According to PBE+D3(BJ), a sheet of AlCl3 (space group C2/m) (2 layers) has a cleavage energy Ecl of 0.2 J m-2.
At the DFT-PBEsol level, rhombohedral Cr2S3 (space group R-3) shows a largest atomic spin magnetic moment of 2.474 Bohr magnetons. Experiment gives it an ordered moment of 1.82 μB (β, for Cr, 4.2 K, Cr III site).
According to DFT (r2SCAN), a neutral missing indium atom in Sc₂InAl₂N₅ (space group R3̄m, #166) (supercell of 40 atoms) has an average outward relaxation of the first-neighbor shell around the defect of 0.086 angstrom and a largest displacement of a host atom of 0.097 angstrom.
At the PET-MAD-S 1.6+D3(BJ) (machine-learned potential) level, Cd₃ZnTeS₃ (space group R3m, #160) shows a polycrystalline shear wave velocity of 1.889 km s⁻¹ and an elastic Debye temperature θD of 214.9 K.
At the DFT (r2SCAN) level, oxygen substituting for nitrogen in Zr₃CN (space group R3c, #161) (1/6 substitution) shows a lattice parameter along the a axis of 5.702 angstrom, a c-axis length of 15.94 angstrom, a doped-site bond distance d_avg, averaged over the 6 nearest neighbours of 2.327 angstrom and a relative change in mean atomic volume of -0.059 %.
According to DFT (r2SCAN), RhCu (space group P6̄m2, #187) (remark: doubtful) has a spin polarization near EF of -48.33 % and a largest atomic spin magnetic moment of 0.566 Bohr magnetons.
According to DFT-PBE, In3GaN4 (space group Pm) (remark: doubtful) has an elastic Debye temperature θD of 408.9 K.
According to DFT-PBEsol, a neutral V-on-Fe antisite in VFe2Al (space group Fm-3m) (32-atom cell) has an average outward relaxation of the first-neighbor shell around the defect of 0.041 angstrom and a largest displacement of a host atom of 0.052 angstrom.
At the PET-MAD-S 1.6 (machine-learned potential) level, a neutral Ge vacancy (site 5 of 6) in Ge3C (space group P3m1) (32-atom cell, C-rich) shows an E_f of 1.7 eV.
According to DFT-PBEsol, the (101̄0) NiAs-type nickel(II) selenide surface (6.3-Å-thick slab) (remark: doubtful) has an electronic density of states near the Fermi level (within about 0.2 eV) of 0.721 states/eV per atom.
At the DFT-PBE level, yttrium substituting for zirconium in ZrTiO₄ (zirconium titanate) (space group I4̄m2, #119) (1/5 substitution) shows a substitutional energy of 2.3 eV.
According to DFT-PBE, the (1 0 0) IrCoGeSi surface (space group P2₁, #4) (14.1-Å-thick slab) has a work function Φ of 4.6 eV.